{"compound": "trigonal ordered Hf0.8Zr0.2S2", "space_group": "#164", "system": "point defect V_S (q = 0) (site 2 of 5), simulation box of 60 atoms", "method": "r2SCAN+D3(BJ)", "remark": "doubtful: the moment doesn't fit the electron count, so bands are partly filled on this k-mesh", "net spin moment of the cell [μB]": 1.192, "largest spin moment on one atom [μB]": 0.110}
{"compound": "tetragonal Ag2 Cd1 Ge1 S4", "space_group": "#121", "method": "r²SCAN", "lattice constant a [Å]": 5.608, "lattice constant c [Å]": 11.71, "density [g/cm³]": 4.771, "mean distance to the nearest neighbour [Å]": 2.354, "shortest distance between two atoms [Å]": 2.236, "experimental value": "Ag2 Cd1 Ge1 S4 (orthorhombic, Pmn2_1, Pmn21): density = 4.8334 g/cm³ (X-ray density)"}
{"compound": "monoclinic S2 Sb1", "space_group": "#12", "system": "nanosheet, 4L", "method": "optB88-vdW", "ionization energy [eV]": 5.00}
{"compound": "monoclinic ordered PtNiGe1.25Si0.75", "space_group": "#8", "system": "point defect Co_Ni (next to 3 Ge and 3 Si), 1 of 8 replaced", "method": "GGA-PBEsol", "density of states within about 0.4 eV of the Fermi level [states/eV per atom]": 0.316}
{"compound": "InClBr2", "space_group": "C2", "system": "neutral Br-on-Cl antisite, 32-atom cell, from the pure elements", "method": "SevenNet-0 (machine-learned potential)", "remark": "doubtful: it includes the strain energy of another functional's geometry", "formation energy [eV]": 0.37}
{"compound": "Zr2InN MAX phase", "system": "point defect C_N, 1 of 8 replaced", "method": "r²SCAN", "density of states within about 0.4 eV of the Fermi level [states/eV per atom]": 0.388}
{"compound": "UFe6Ge6", "space_group": "P6/mmm", "method": "HSE", "density of states within about 0.4 eV of the Fermi level [states/eV per atom]": 0.307, "spin polarisation near the Fermi level [%]": -8.18, "largest spin moment on one atom [μB]": 2.932}
{"compound": "monoclinic Mg2 O8 V2 Zn1", "space_group": "#12", "method": "HISS", "computed band gap [eV]": 5.68}